Calculated properties

HSE06 run on BaPd2InGe (P4/nmm), (100) surface, 4.5 Å film finished: electron work function = 3.1 eV
r2SCAN run on AuCu2Sn3 (P-3m1), (10-10) surface, 7.3 Å film finished: electron work function = 4.3 eV
HSE06 run on Mg4SnSb (magnesium tin antimonide) (P4/mmm, #123), (101) face, 15.7 Å thin film finished: electron work function = 2.8 eV
r2SCAN run on MnPdTe2 (manganese palladium telluride) (R3m, #160), ultrathin sheet, 3 layers thick (remark: doubtful) finished: electron work function = 5.0 eV
LDA run on L12 Rh3Ti (111), 13.2 Å thin film finished: electron work function = 5.0 eV
HLE17 run on intermetallic Ir2Pt (001) (Cmcm, #63), 9.6 Å thin film finished: electron work function = 6.2 eV
r2SCAN run on intermetallic BaSnBi2, (001) slab, ca. 9 Å thick, in the ordered crystal's own setting, outermost Bi sites occupied by P (remark: doubtful: the cells may differ in a second way, such as a distortion that only some of them made, so their differences needn't come from the stated change) finished: electron work function = 3.8 eV
optB86b-vdW run on intermetallic Ta4Mo3 (100) (C2/m, #12), 5.1 Å thin film finished: electron work function = 4.4 eV
HSE06 run on Ti3Ni3GeSi2 (P-62m), (10-10) surface, 21.0 Å film finished: electron work function = 3.5 eV
MGGAC run on TiPtAuCu (I-4m2), (100) surface, 7.8 Å film finished: electron work function = 5.0 eV
WC run on intermetallic Au3Sn4 (100) (C2/m, #12), 11.3 Å thin film finished: electron work function = 4.2 eV
r2SCAN+D3(BJ) run on SbSe2 (P-3m1), sheet, 5 layers finished: electron work function = 5.4 eV
r2SCAN run on Sc6PtTe2 (scandium platinum telluride) (P-62m, #189), (10-10) face, 20.1 Å thin film finished: electron work function = 3.3 eV
r2SCAN run on CaPd2Au4 (I4/mmm), (101) surface, 8.4 Å film finished: electron work function = 4.9 eV
r2SCAN run on TiMoC2 (titanium molybdenum carbide) (R-3m, #166), (10-10) face, 3.5 Å thin film finished: electron work function = 3.8 eV
SOGGA run on LaCoGe2 (lanthanum cobalt germanide) (Cmcm, #63), (001) face, 12.6 Å thin film finished: electron work function = 3.8 eV